Computed values

monoclinic CuNb2Se6 [C2/m], two-dimensional crystal, 2 layers | HSE06+D3(BJ) | work function Φ: 5.2 eV
orthorhombic In3Ir2TiZr2(010) surface [Amm2], 19.3 Å film | r²SCAN+SOC | work function Φ: 3.9 eV